First-principles data

Compound	Space group	Case	Theory	Strain normal to the (11-20) plane [%]
trigonal ordered Si0.5Ge0.5	P-3m1, no. 164	under biaxial strain of +2.4% in the (11-20) plane	PBE	-0.897